According to HSE06@PBE, a sheet of Sb₂Te₃ has an ionization potential of 5.2 eV. According to DFT-PBEsol, AuPd₆In [No. 123] has a theoretical band gap of 0.0 eV.